First-principles data

S₃Sb₂ (space group P2₁/m, no. 11) was studied in r2SCAN+rVV10, where its calculated direct band gap equals 1.34 eV. Experiment gives S3Sb2 (Pnma) a smallest direct gap of 1.72 eV (single crystal, optical absorption).

Within HSE06 hybrid DFT, Cd₂CsLiS₃ (space group Pmm2, no. 25) is found to have a calculated direct band gap of 2.38 eV, a density of 4.15 g/cm³ and an energy above the lowest-energy combination of other phases of 78 meV per atom.

Within r2SCAN meta-GGA, Cu4AsO8 (space group R3m) is found to have a calculated direct band gap of 0.42 eV.

Within HSE06 hybrid DFT, antifluorite ORb₂ is found to have a calculated direct band gap of 3.50 eV.